DFT results

## gaseous TiC10H27N3Si in the saturated vapor over solid Ti2(C6H15NSi)2(NMe2)4 (C6H15NSi has SMILES CC[Si]([N-2])(CC)CC), molecular crystal, space group P21/c, 2 formula units per primitive cell
rev-vdW-DF2 results
remark: this method missed its lab check on differences between like compounds; melting and decomposition are ignored; this method overstates metal-organics' vapor pressures, on average over tenfold; this functional's sublimation energies depend on the pseudopotentials
mole fraction (at the temperature where the vapor pressure is 1 Torr): 1.4e-12

## gaseous W2F8S2 in the saturated vapor over solid WSF4, chain structure, space group Pca21, 8 formula units per primitive cell
PBE0-D4//rev-vdW-DF2 results
remark: the same calculation in rev-vdW-DF2 missed its lab check on differences between like compounds; melting and decomposition are ignored
mole fraction (at the temperature where the vapor pressure is 1 Torr): 2e-05

## gaseous In2(C7H17N2O)2(Me)4 in the saturated vapor over solid In2(C7H17N2O)2(Me)4 (C7H17N2O has SMILES CN(C)CC([O-])CN(C)C), molecular crystal, space group P-1, 1 formula unit per primitive cell, an ordered model of a disordered crystal
PBE0-D4//rev-vdW-DF2 results
remark: the same calculation in rev-vdW-DF2 missed its lab check on differences between like compounds; melting and decomposition are ignored; this method overstates metal-organics' vapor pressures, on average over tenfold; a very soft mode may overstate the entropy and pressure
mole fraction (at the temperature where the vapor pressure is 1 Torr): 1

## gaseous Ga2(C6H12NO)2(Me)4 in the saturated vapor over solid Ga2(C6H12NO)2(Me)4 (C6H12NO has SMILES CC([O-])=NC(C)(C)C), molecular crystal, space group P-1, hypothetical packing copied from the Al analogue
rev-vdW-DF2 results
remark: this method missed its lab check on differences between like compounds; melting and decomposition are ignored; this method overstates metal-organics' vapor pressures, on average over tenfold; a free molecule has an imaginary mode; this functional's sublimation energies depend on the pseudopotentials
mole fraction (at the temperature where the vapor pressure is 1 Torr): 3.2e-05